Pd6NiAu [P4/mmm, tetragonal], FM ordering / DFT (PBEsol) / near-Fermi-level density of states (DOS, window half-width ≈ 0.4 eV) 1.462 states/eV per atom / near-EF spin polarization -25.42 % / max. atomic spin moment ms 0.810 μ_B
Nb5Pt [C2/m, monoclinic] / PET-OMat-S (machine-learned potential) / bulk modulus B 187 GPa
Au2Pb3 [P6_3/mmc, hexagonal] / MS-PBEl / near-Fermi-level density of states (DOS, window half-width ≈ 0.2 eV) 0.484 states/eV per atom
Mg2Pb2P3As [C2, monoclinic] / hybrid DFT (HSE06) / θD^el 251.6 K
ScVTa2O8 [P2, monoclinic], +3% (001) biaxial strain / HSEsol / max. atomic spin moment ms 1.859 μ_B
Y2TiAg6 [P6/mmm, hexagonal] / DFT (LDA) (remark: doubtful: it includes the strain energy of another functional's geometry) / ΔHf -0.1 eV per atom
HfTi2N2 [Immm] / RPA@r2SCAN / ΔHf -1.5 eV per atom
HfNbTaTiC4 [P-1, triclinic] / DFT (r2SCAN) / first-shell Hf bond distance (max.) 2.280 Å
rock-salt cobalt(II) oxide [Fm-3m, cubic] / LAK (remark: not the ground state) / near-Fermi-level density of states (DOS, window half-width ≈ 0.2 eV) 1.755 states/eV per atom / mean Fermi speed 0.881 10⁵ m/s / near-EF spin polarization -99.99 % / max. atomic spin moment ms 2.702 μ_B; vs experiment: ordered moment = 3.8 μB (NaCl type, for Co, extrapolated to 0 K)
Lu2ZnSi2 [Immm, orthorhombic] / HSE12s+SOC / V/N 19 Å³/atom
Mg3AuAg2 [P4/mmm] / hybrid DFT (HSE06) / near-Fermi-level density of states (DOS, window half-width ≈ 0.2 eV) 0.224 states/eV per atom
Ba3Fe2GeO9 [P-3m1, trigonal] / DFT (PBEsol) / V/N 12 Å³/atom
Ti4VGe3 [I4/mcm], -2.4% uniaxial strain along [110] / DFT (PBEsol) / near-Fermi-level density of states (DOS, window half-width ≈ 0.4 eV) 0.864 states/eV per atom / strain energy per atom 8.381 meV atom⁻¹ / uniaxial normal stress (compression negative) -7.358 GPa
IrB2 (iridium diboride) [Pmmn, orthorhombic] / DFT (r2SCAN) / V/N 10 Å³/atom
MgHg2SSe2 [P3m1, trigonal] / DFT (LDA) (remark: doubtful: it includes the strain energy of another functional's geometry) / ΔHf -0.5 eV per atom
In8AlGaP6Sb4 [C2, monoclinic], [100]–[010] shear strain: +4.5% / hybrid DFT (HSE06) / mean NN distance 2.588 Å / minimum first-shell coordination distance d_min of Sb 2.620 Å / first-shell Sb bond distance (max.) 2.793 Å
LiAlO2 [R3m] / DFT (PBEsol) / E_onset (α = 10 μm⁻¹) 4.817 eV / reflectance (589 nm) 9.583 % / n(589 nm) 1.895 / 589 nm extinction coefficient 0.044 / n(193 nm) 2.188 / 193 nm extinction coefficient 0.398; vs experiment: LiAlO2 (orthorhombic, Pna21): refractive index = 1.604 (at 589 nm, least principal value)
Ba4CuO5 [I4/m] / MACE-MPA-0 (machine-learned potential) / ΔHf -2.0 eV per atom
BaLaPd2P2 [P-3m1, trigonal], -1.2% (0001) biaxial strain / hybrid DFT (HSE06) / calculated E_gap 0.0 eV
Sb4SeS [P-3m1, trigonal], lattice fixed to that of Bi4SeS / optPBE-vdW / near-Fermi-level density of states (DOS, window half-width ≈ 0.4 eV) 0.572 states/eV per atom
HfSiO4 (hafnium silicate) [Cmmm, orthorhombic] / hybrid DFT (HSE06) / calculated E_gap 3.5 eV; vs experiment: HfSiO4 (amorphous): band gap = 6.0 eV
ScAl6BAs8 [P3m1, trigonal] / DFT (r2SCAN) / effective mass of electrons 0.12 m_e
Hf2VIn [P4/mmm] / DFT (r2SCAN) (remark: doubtful: two programs disagree under PBEsol) / 589 nm extinction coefficient 2.401
NiCu3O6 [Cmmm, orthorhombic] / DFT (r2SCAN) / near-Fermi-level density of states (DOS, window half-width ≈ 0.2 eV) 0.246 states/eV per atom / near-EF spin polarization -19.17 % / max. atomic spin moment ms 0.950 μ_B